Calculated properties

We ran DD-PBE0 on HSE06 geometries on a complex of a gallium vacancy defect and a tellurium-for-phosphorus substitution in gallium monophosphide (GaP) (charge +1, spin 3/2, about C3v symmetry, nucleus: Ga with 4 P at 2.35 to 2.37 Å, 2.36 Å from the atom with the most spin, mean of 3 alike) (remark: the ground state is unsure; the isotropic part lacks core polarization) and found that its isotropic ⁶⁹Ga hyperfine coupling a is -12.1 MHz and its axial ⁶⁹Ga hyperfine coupling b (A∥ = a + 2b) is 1.57 MHz.
We ran DD-PBE0 on HSE06 geometries on Mn on Ga's site next to interstitial Li in wurtzite GaN (space group P63mc) (charge 0, spin 5/2, about Cs symmetry, nucleus: Ga with 4 N at 1.91 to 1.97 Å, 3.04 Å from the atom with the most spin) (remark: the isotropic part lacks core polarization) and found that its isotropic ⁶⁹Ga hyperfine coupling a is 8.93 MHz and its axial ⁶⁹Ga hyperfine coupling b (A∥ = a + 2b) is 0.74 MHz.
When a complex of an oxygen vacancy defect and an indium-for-gallium substitution in beta-gallia (charge +1, spin 1/2, on the Ga site with 4 O at a mean 1.84 Å and the O site with 3 Ga at a mean 1.91 Å, about Cs symmetry, nucleus: Ga with 5 O at 1.90 to 2.03 Å, 3.31 Å from the atom with the most spin, mean of 2 alike) is calculated with HSE06 hybrid DFT (remark: this charge is never the stable one; the isotropic part lacks core polarization), the isotropic ⁶⁹Ga hyperfine coupling a is 48.4 MHz and the axial ⁶⁹Ga hyperfine coupling b (A∥ = a + 2b) is 7.92 MHz.
When As on Ga's site next to Ga on As's site in zinc-blende GaAs (space group F-43m) (charge -1, spin 1/2, about C3v symmetry, nucleus: Ga with 4 As at 2.45 to 2.46 Å, 9.32 Å from the atom with the most spin) is calculated with HSE06 hybrid DFT (remark: this charge is never the stable one; rough, as it's sensitive to the k-mesh; the isotropic part lacks core polarization), the isotropic ⁶⁹Ga hyperfine coupling a is 12.5 MHz and the axial ⁶⁹Ga hyperfine coupling b (A∥ = a + 2b) is 0.14 MHz.